According to rVV10, hexagonal TiWS2Te2 in #187 has a maximum atom-resolved spin moment of 0.182 Bohr magnetons.
In the lab, CrF3 (R-3c) shows an ordered moment of 3 μB (for Cr, 4.2 K). According to PBEsol+U, rhombohedral CrF3 in #167 has a maximum atom-resolved spin moment of 2.930 Bohr magnetons.
At the WC level, MnZnCl2 in C2/m shows a maximum atom-resolved spin moment of 4.245 Bohr magnetons.
Experimentally, Fe3O4 (Fd-3m) at ambient pressure has an ordered moment of 3.7 μB (powder, for Fe, 298 K, B (octahedral) site, room temperature uncertain). At the HSE06 level, magnetite (Fe3O4) in Fd-3m (at 15 GPa) (remark: doubtful: the run may have ended in a false, metastable or unconverged electronic or spin state) shows a maximum atom-resolved spin moment of 3.991 Bohr magnetons.
At the LDA+U level, trigonal NiRe2O8 in #164 (under biaxial strain of +3% in the (0001) plane, other dimensions fixed) shows a maximum atom-resolved spin moment of 1.796 Bohr magnetons, an energy difference ΔE with respect to the unstrained lattice of 9.723 meV atom⁻¹ and a mean in-plane normal stress in the tension-positive convention of 3.627 GPa.
At the HSE06+D3(BJ) level, hexagonal NdHI2 in #194 (remark: doubtful: the cells may be in different spin or electronic states, so their differences needn't come from the stated change) shows a maximum atom-resolved spin moment of 2.924 Bohr magnetons.
According to r²SCAN, cubic In2MnZnF6 in #225 (+2% (110) biaxial strain) has a maximum atom-resolved spin moment of 4.436 Bohr magnetons, an energy difference ΔE with respect to the unstrained lattice of 3.439 meV atom⁻¹ and a mean in-plane normal stress in the tension-positive convention of 1.891 GPa.
At the HSE06 level, MgRuO4Cl in C2/m shows a maximum atom-resolved spin moment of 0.425 Bohr magnetons.